Compound	Space group	Case	Theory	Result
Ir2Rh4Al3Sn3	Pmmm	-	GGA-PBEsol	volume 15.0 Å³ per atom
ordered Ga1.5Al1.5N2P	P3m1	uniaxially strained by -4.5% along [11-20]	HSE	density of states within about 0.4 eV of the Fermi level 0.045 states/eV per atom